First-principles data

Q: What does r2SCAN meta-GGA give for AlSc2Ge2 [Immm]?
A: The R(450 nm) is 48 %, the R(550 nm) is 52 %, the R(633 nm) is 54 % and the R(650 nm) is 54 %.

Task: estimate the r2SCAN meta-GGA result for Ga3CuZr2 [Fmmm].
Answer: R(450 nm) 44 %, R(550 nm) 48 %, R(633 nm) 50 % and R(650 nm) 50 %

Task: estimate the r2SCAN meta-GGA result for Mn2NbTa [P4/mmm].
Answer: R(450 nm) 62 %, R(550 nm) 63 %, R(633 nm) 60 % and R(650 nm) 60 %

Task: estimate the r²SCAN+rVV10 result for Bi6SnLa2 [C2/m].
Answer: R(450 nm) 61 %, R(550 nm) 62 %, R(633 nm) 63 % and R(650 nm) 63 %

Task: estimate the r2SCAN meta-GGA result for Ir3Ru3Hf2 [Pmmm].
Answer: R(450 nm) 48 %, R(550 nm) 61 %, R(633 nm) 66 % and R(650 nm) 67 %

Task: estimate the r2SCAN meta-GGA result for AlGaV4 [P4/mmm].
Answer: R(450 nm) 54 %, R(550 nm) 53 %, R(633 nm) 51 % and R(650 nm) 51 %

Task: estimate the r²SCAN+rVV10 result for BiP (bismuth phosphide) [C2/m].
Answer: R(450 nm) 45 %, R(550 nm) 59 %, R(633 nm) 64 % and R(650 nm) 65 %

Q: What does r2SCAN meta-GGA give for Pd7Mg3Si4 [C2/m]?
A: The R(450 nm) is 51 %, the R(550 nm) is 58 %, the R(633 nm) is 60 % and the R(650 nm) is 61 %.

Q: What does r2SCAN meta-GGA give for ReU2Si3 [P63/mmc]?
A: The R(450 nm) is 51 %, the R(550 nm) is 54 %, the R(633 nm) is 55 % and the R(650 nm) is 56 %.

Q: What does r2SCAN meta-GGA give for Al2Ba3Ge2 [Immm]?
A: The R(450 nm) is 45 %, the R(550 nm) is 41 %, the R(633 nm) is 42 % and the R(650 nm) is 43 %.

Q: What does r2SCAN meta-GGA give for CrFe2Pt [P4/mmm]?
A: The R(450 nm) is 65 %, the R(550 nm) is 67 %, the R(633 nm) is 65 % and the R(650 nm) is 65 %.

Q: What does r2SCAN meta-GGA give for BaPt5Ga3 [Cmcm]?
A: The R(450 nm) is 52 %, the R(550 nm) is 55 %, the R(633 nm) is 55 % and the R(650 nm) is 55 %.

Q: What does r²SCAN+rVV10 give for Bi4Zr3Hf [Pmmn]?
A: The R(450 nm) is 51 %, the R(550 nm) is 52 %, the R(633 nm) is 52 % and the R(650 nm) is 52 %.

Q: What does r2SCAN meta-GGA give for CrNi2Cu [P4/mmm]?
A: The R(450 nm) is 64 %, the R(550 nm) is 64 %, the R(633 nm) is 69 % and the R(650 nm) is 69 %.

Q: What does r2SCAN meta-GGA give for Au3Cu12Ni [P4/mmm]?
A: The R(450 nm) is 57 %, the R(550 nm) is 66 %, the R(633 nm) is 71 % and the R(650 nm) is 71 %.

Q: What does r2SCAN meta-GGA give for Zr4NbZn3 [P4/mmm]?
A: The R(450 nm) is 53 %, the R(550 nm) is 54 %, the R(633 nm) is 53 % and the R(650 nm) is 52 %.

Task: estimate the r2SCAN meta-GGA result for Zn2Pd3Ta [P4/mmm].
Answer: R(450 nm) 48 %, R(550 nm) 57 %, R(633 nm) 61 % and R(650 nm) 62 %

Q: What does r2SCAN meta-GGA give for Ga6IrBa2 [P-3m1]?
A: The R(450 nm) is 48 %, the R(550 nm) is 57 %, the R(633 nm) is 60 % and the R(650 nm) is 61 %.

Q: What does r2SCAN meta-GGA give for Zn6Pd5Ni [Cmmm]?
A: The R(450 nm) is 51 %, the R(550 nm) is 57 %, the R(633 nm) is 62 % and the R(650 nm) is 63 %.

Task: estimate the r2SCAN meta-GGA result for Ca2Ni5Si4 [Fmmm].
Answer: R(450 nm) 43 %, R(550 nm) 44 %, R(633 nm) 48 % and R(650 nm) 50 %

Task: estimate the r2SCAN meta-GGA result for VTiSb [I4/mmm].
Answer: R(450 nm) 40 %, R(550 nm) 48 %, R(633 nm) 51 % and R(650 nm) 52 %

Q: What does r2SCAN meta-GGA give for Zn6AgCu [Pmm2]?
A: The R(450 nm) is 70 %, the R(550 nm) is 62 %, the R(633 nm) is 56 % and the R(650 nm) is 54 %.

Q: What does r2SCAN meta-GGA give for CaGa5 [I4/mmm]?
A: The R(450 nm) is 61 %, the R(550 nm) is 61 %, the R(633 nm) is 60 % and the R(650 nm) is 60 %.

Q: What does r2SCAN meta-GGA give for Ca2Pt4AgGe3 [P-4m2]?
A: The R(450 nm) is 42 %, the R(550 nm) is 58 %, the R(633 nm) is 59 % and the R(650 nm) is 60 %.

Q: What does r2SCAN meta-GGA give for Ca2Ir3AgGe4 [P-4m2]?
A: The R(450 nm) is 48 %, the R(550 nm) is 56 %, the R(633 nm) is 68 % and the R(650 nm) is 70 %.

Task: estimate the r2SCAN meta-GGA result for PtPdHf [I4mm].
Answer: R(450 nm) 38 %, R(550 nm) 38 %, R(633 nm) 41 % and R(650 nm) 43 %

Q: What does r2SCAN meta-GGA give for GaZn6Ag [R-3]?
A: The R(450 nm) is 82 %, the R(550 nm) is 81 %, the R(633 nm) is 80 % and the R(650 nm) is 80 %.

Q: What does r2SCAN meta-GGA give for CuMgSc [P-62m]?
A: The R(450 nm) is 53 %, the R(550 nm) is 64 %, the R(633 nm) is 68 % and the R(650 nm) is 69 %.

Task: estimate the r2SCAN meta-GGA result for BiRuMg [P4/nmm].
Answer: R(450 nm) 37 %, R(550 nm) 37 %, R(633 nm) 42 % and R(650 nm) 44 %

Task: estimate the r2SCAN meta-GGA result for ZnRh4HfSc2 [R-3m].
Answer: R(450 nm) 36 %, R(550 nm) 41 %, R(633 nm) 51 % and R(650 nm) 53 %

Task: estimate the r2SCAN meta-GGA result for Al3Ag7 [C2/m].
Answer: R(450 nm) 67 %, R(550 nm) 66 %, R(633 nm) 70 % and R(650 nm) 71 %

Task: estimate the r2SCAN meta-GGA result for TmCuSn [P63/mmc].
Answer: R(450 nm) 35 %, R(550 nm) 50 %, R(633 nm) 63 % and R(650 nm) 64 %